Simulation summary

the reaction Ru(EtCp)2* → Ru(cyclo[C(CHCH3)CHCHCHCH])(EtCp)* + H* on Ru(0001) precovered with 3.8 CO per nm², 1.59 nm² cell
functional: harmonic transition-state theory on optB88-vdW//rev-vdW-DF2
remark: the same calculation in rev-vdW-DF2 missed its lab check on clean surfaces' barriers; any barrier to entering the layer is left out; may be too fast, as any rise to the separated fragments isn't counted
log10 of the reaction probability per collision from the gas (300 °C, if the layer doesn't block it): 0.0